| compound | symmetry | system | experiment | method | remark | net spin moment [μB/atom] |
|---|---|---|---|---|---|---|
| CuCoMnNi | #99 | - | - | DFT-PBE | - | 0.9 |
| Pr2Ni2I | #194 | - | - | HSEsol | - | 1.0 |
| MnCoGe | P63/mmc | - | saturation moment per atom = 0.92 μB (Ni2In type, approximate) | DFT-PBEsol | - | 1.0 |
| CrSBr | #59 | sheet, 2-layer | - | DFT-PBE | - | 1.0 |
| Ni | - | (111) film, around 10 angstroms thick, outermost nickel swapped out for silver | - | DFT-PBE | - | 0.3 |
| MnP-type CrP | - | (001) facet, 11.9 Å thick film | - | DFT-PBE | doubtful | 0.3 |
| VSnS2Se2 | #6 | - | - | PBE+D3(BJ) | - | 0.1 |
| NaMnP | #129 | - | - | DFT-PBEsol | - | 0.4 |
| Ta3Nb2CrN6 | #143 | - | - | DFT-r2SCAN | - | 0.1 |
| CrGaS2Br2 | #25 | sheet, 1L | - | DFT-HSE06 | - | 0.5 |
| CuAu-type NiPt | - | (110) facet, 9.6 Å thick film | - | LDA (VWN) | - | 0.5 |
| MnP | - | (100) film, around 8 angstroms thick, outermost phosphorus swapped out for boron | - | DFT (LDA) | - | 0.9 |
| FeCoNi | #44 | (010) facet, 7.0 Å thick film | - | DFT-PBEsol | - | 1.7 |
| LaYCo4Au4As4 | #6 | - | - | DFT-PBEsol | - | 0.1 |
| TaTiO4 | Cmmm | (010) surface, 10.2 Å film | - | DFT-PBE | - | 0.1 |
| CaCo2As2 | I4/mmm | (101) surface, 3.7 Å film | - | DFT-r2SCAN | - | 0.4 |
| Tl2VCS | #187 | - | - | HSEsol | - | 0.2 |
| ε-FeSi | #198 | (001) facet, 8.8 Å thick film | - | DFT-PBE | - | 0.3 |
| HfNbZrTiO8 | Pm | - | - | PBE+U | - | 0.1 |
| Co5Ni | #10 | (001) facet, 18.0 Å thick film | - | DFT (LDA) | - | 1.4 |
| Cr2VO4 | #227 | - | - | DFT-PBEsol | - | 1.2 |
| PbMnCl2I2 | #10 | - | - | LDA (VWN)+U | - | 0.8 |
| Li4MnFe3As4O16 | #6 | - | - | WC | not the ground state | 0.6 |
| MnSeO3 | #62 | (100) facet, 6.0 Å thick film | - | DFT-r2SCAN | not the ground state | 1.0 |